compound	space group	theory	bulk modulus K [GPa]
Al2Ge2O7	C2/c	r2SCAN meta-GGA	121
Lu2PbS4	Pnma	r2SCAN meta-GGA	65
AlIn2As3	I-4m2	r2SCAN meta-GGA	63
CoAgF6	P-1	r2SCAN+U+rVV10	38
TiZrB4	P6/mmm	r2SCAN meta-GGA	250
Sb4Te3Se3	Cm	r2SCAN+rVV10	32
Hf3MoN4	Pm-3m	r2SCAN meta-GGA	278
CaNaCl3	R-3	r2SCAN+rVV10	28